Task: estimate the DFT-PBEsol result for AlIn2Sb3 (Cm).
Answer: E_f -0.08 eV/atom

Q: What does PET-OMat-S (machine-learned potential) give for hexagonal magnesium boronitride (biaxially strained by +1.6% in the (10-10) plane, cell otherwise fixed)?
A: The strain energy Es is 4.700 meV/atom and the mean biaxial stress (tension positive) is 3.578 GPa.

Task: estimate the MS2 result for Na2SbSe4Y (P2/m).
Answer: hole conductivity effective mass (directional harmonic mean) 0.411 m₀

Q: What does DFT-r2SCAN give for KSbS2 (C2/c)?
A: The mean atomic volume is 29.8 Å³/atom.